At the DFT (PBEsol) level, LiFe6Ge4 in R-3m (remark: doubtful) shows an electron spin polarization in an energy window around E_F of -37.86 %.

According to WC, LiAgSnSb2 in P-4m2 has a D(E) averaged from about 0.4 eV below to about 0.4 eV above E_F of 0.198 states/eV per atom.